First-principles data

Crystal  Space group  Case  Theory  Remark  Result
monoclinic SSe2Te2Zn5  Cm  -  PET-OMat-S (machine-learned potential)  -  cell volume per atom 25.1 Å³ per atom
trigonal SSeSi  P3m1  Al_Si center, 1 out of 9  PBE+D3(BJ)  doubtful: the moment doesn't fit the electron count, so bands are partly filled on this k-mesh  total magnetization of the cell 0.768 Bohr magnetons; maximum atom-resolved spin moment 0.078 Bohr magnetons